Simulation summary

With r2SCAN, we obtain for Al2Ag2TeS3 (C2, monoclinic) a phonon thermal conductivity κph in the direction where it is highest, from the Boltzmann equation with r2SCAN at 300 K of 0.85 W m-1 K-1.
Calculations on InZn2AgSe4 (I-42m, tetragonal) (temperature: 300) with r2SCAN yield a phonon thermal conductivity κph in the direction where it is highest, from the Boltzmann equation with r2SCAN at 300 K of 2.69 W m-1 K-1, an average LTC at 300 K excluding isotope scattering, from r2SCAN Boltzmann transport calculations of 2.60 W m-1 K-1, a τ_4ph⁻¹/τ_tot⁻¹ for heat-carrying modes (r2SCAN-BTE, T = 300 K) of 23.4 %, a Λ at κ_cum/κL = 0.5 (r2SCAN phonon BTE, 300 K) of 57.5 nm, a lattice thermal conductivity κa at 300 K from r2SCAN BTE calculations of 2.69 W m-1 K-1 and a b-axis lattice thermal conductivity at 300 K from the Boltzmann transport equation with r2SCAN of 2.69 W m-1 K-1.